compound & symmetry & system & theory & remark & result \\
\hline
Mo$_{3}$S$_{2}$SeTe$_{3}$ & Cm & ultrathin sheet, 1L & r²SCAN+rVV10 & - & mean distance to the nearest neighbour 2.521 Å; height between the outermost atoms 3.873 Å; lattice constant a 3.371 Å; lattice constant b 17.40 Å \\
LaTlI & - & neutral V$_\text{La}$ in a sheet, calculated in a cell of 24 atoms & DFT (r2SCAN) & doubtful & net spin moment of the cell 0.998 μB; largest spin moment on one atom 0.121 μB \\
HfTa$_{2}$Nb$_{2}$ (11-20) surface & R-3m & t$_{film}$ = 11.7 Å & hybrid DFT (HSE06) & doubtful: it includes the strain energy of another functional's geometry & surface energy 2.26 J/m2 \\
YCuBC (100) surface & P4/nmm & t$_{film}$ = 3.5 Å & hybrid DFT (HSE06) & doubtful: it includes the strain energy of another functional's geometry & surface energy 1.84 J/m2 \\
Pb$_{3}$Ti$_{2}$SnO$_{9}$ & Cm & - & AM05 & - & hole mass (harmonic mean over directions) 0.649 m_e \\
YbZnSn & P6$_{3}$mc & - & PET-OMat-S (machine-learned potential) & doubtful: it relaxed to a cell whose proportions differ from the given one's by over 8% & energy of formation -0.48 eV/atom \\
Sn$_{3}$Se$_{3}$S & P2$_{1}$/m & - & rVV10 & - & volume 27.5 Å³/atom \\
CdGaSbSe (11-20) surface & R3m & t$_{film}$ = 6.5 Å & HISS+SOC & - & calculated band gap 1.63 eV \\
monoclinic Pt$_{3}$Si & - & Al$_\text{Si}$, 1 out of 8 & DFT (PBEsol) & - & density of states within about 0.4 eV of the Fermi level 0.378 states/eV per atom \\
Ti$_{3}$GeO$_{8}$ & Cmmm & - & AM05 & - & calculated widest gap near the Fermi level 1.498 eV; calculated gap between filled and empty levels 1.498 eV \\
La$_{5}$NS$_{4}$ (11-20) surface & R-3m & t$_{film}$ = 4.0 Å & DFT (r2SCAN) & - & surface energy 1.01 J/m2 \\
Cs$_{2}$Y$_{2}$S$_{3}$Te & P3m1 & - & DFT (PBEsol) & - & lowest optical phonon at the zone centre (negative if imaginary) 39.54 cm⁻¹ \\
Cs$_{2}$TcF$_{6}$ (11-20) surface & P-3m1 & t$_{film}$ = 6.2 Å & DFT (PBEsol) & doubtful: the average over energy may be far from the value at the Fermi level itself, and can even change the other way & density of states within about 0.2 eV of the Fermi level 1.832 states/eV per atom \\
CaMgSb$_{2}$ & - & (100)-oriented slab, ~9 Å slab cut parallel to {100} of the tetragonal parent structure, with Cd occupying the outermost Mg sites & DFT (r2SCAN) & - & electron affinity 3.87 eV \\
Y2NiZn & - & (110) film, about 10 Å thick, with Lu for the outermost Y & HSE12 & - & density of states within about 0.2 eV of the Fermi level 0.498 states/eV per atom \\
La$_{2}$Au$_{4}$Zn$_{2}$AlGa & C222 & - & DFT (r2SCAN) & - & volume 21.0 Å³/atom \\
Yb$_{4}$Rh$_{7}$Ge$_{6}$ & Im-3m & Co$_\text{Rh}$ (4-fold site), 1 out of 14 & DFT (PBEsol) & - & lattice constant a 8.237 Å; mean distance from the doped site to its 4 nearest neighbours 2.463 Å; change in volume per atom -0.701 % \\
Sr2CaI6 & - & neutral Ca vacancy in a sheet, 45-atom cell & hybrid DFT (HSE06) & - & electron affinity 5.60 eV \\
CaAuIn$_{2}$ & Cmcm & Na$_\text{Ca}$, 1 out of 8 & hybrid DFT (HSE06) & - & density of states within about 0.4 eV of the Fermi level 0.274 states/eV per atom \\
GdCoB$_{2}$ & Cc & - & DFT (r2SCAN) & - & net moment 1.75 μB/atom \\
PuPt$_{5}$ & F-43m & Ni$_\text{Pt}$ (6-fold site), 1 out of 20 & DFT (PBEsol) & not the ground state; doubtful: a label or description may not fit the structure that was computed & lattice constant a 7.388 Å \\
Ta$_{3}$Ni$_{2}$ & I4/mmm & - & SevenNet-0 (machine-learned potential) & - & shear modulus (Hill average) 39.87 GPa; Young's modulus (Hill average) 112.7 GPa; elastic constant C11 276.9 GPa; elastic constant C12 231.0 GPa; elastic constant C13 194.9 GPa; elastic constant C33 216.3 GPa \\
La$_{4}$Al$_{3}$GaO$_{12}$ & P-1 & - & HISS & - & calculated band gap 6.21 eV \\
wolframite InNbO$_{4}$ & - & Na$_\text{In}$, 1 out of 4 & vdW-DF-cx & - & net spin moment of the cell 2 μB; largest spin moment on one atom 0.399 μB \\